Calculated properties

compound & symmetry & case & theory & remark & result \\
\hline
an extra Al atom in amorphous sp²-bonded BN & - & charge +3, Fermi level at mid-gap, mean over cells' lowest sites & PBEsol on r2SCAN geometries & not checked against measurements; the glass is a bond-switching model; the glass settled further in some cells; charge or spin leaves the guest in some cells; an electronic state is unsure; this method may prefer other sites & solution energy (against bulk Al) 1.25 eV; solution energy (against a free Al atom) -2.56 eV \\
Ni2Al3 & P-3m1 & Ru on Al's site, the lowest of the inequivalent sites, rich limits set by the pure elements or spontaneous vacancies, ignoring other compounds & PBEsol on r2SCAN geometries & not checked against measurements & solution energy (Ni-rich, Ru from bulk Ru) 1.03 eV; solution energy (Al-rich, Ru from bulk Ru) 2.07 eV \\
Ta5N6 & P63/mcm & La on Ta's site, the lowest of the inequivalent sites & RPBE on r2SCAN geometries & not checked against measurements & solution energy (against bulk La and bulk Ta) 1.33 eV \\
Pd2Si & P-62m & Ru on Pd's site, the lowest of the inequivalent sites, rich limits set by the pure elements or spontaneous vacancies, ignoring other compounds & optB86b-vdW on r2SCAN geometries & not checked against measurements & solution energy (Pd-rich, Ru from bulk Ru) 0.83 eV; solution energy (Si-rich, Ru from bulk Ru) -0.18 eV \\
PtAl$_{2}$ & #225 & silicon atom occupying an aluminum lattice site (Si$_\text{Al}$) & optB86b-vdW on r2SCAN geometries & not checked against measurements & solution energy (against bulk Si and bulk Al) 0.49 eV \\
RuAl & #221 & bound I–vacancy pair, with the vacancy on the Ru site,, I coordinated by 7 Ru and 7 Al, one Al displaced from its site onto the Ru sublattice, vacancy formation energy included, I from HI with H$_{2}$ as by-product, removed Ru referenced to elemental Ru & DFT-r2SCAN & not checked against measurements & solution energy (without zero-point energy) 3.96 eV; solution energy (with zero-point energy) 3.99 eV \\
RhSi & #62 & molybdenum atom occupying a silicon lattice site (Mo$_\text{Si}$) & DFT-r2SCAN & not checked against measurements & solution energy (against bulk Mo and bulk Si) 3.59 eV \\
single W atom inserted into an amorphous SiCN:H network with 21 at.% H & - & +1 charge state, Fermi level at the middle of the gap, averaged over supercells using the most stable site in each & r2SCAN+rVV10 on r2SCAN geometries & not checked against measurements; the glass is a bond-switching model; the guest binds to a flaw of the glass in some cells; the glass settled further in some cells & solution energy (against bulk W) 1.81 eV; solution energy (against a free W atom) -6.55 eV \\